Simulation summary

When an O vacancy near the a-Al$_{2}$O$_{3}$/ZnO(11$\bar{2}$0) interface (layer: amorphous Al$_{2}$O$_{3}$, distance from interface 2: 3.5 Å, bonded atoms: 3 Al) is calculated with r²SCAN (remark: one site in one model; one charge is only metastable; a nearby site is lower; a lower state of another sort isn't counted; not converged with the cell's size; a lower structure may be missing; the same calculation in HSE06 missed its lab check), the +2/+1 trap level above the ZnO valence band edge is 2.02 eV.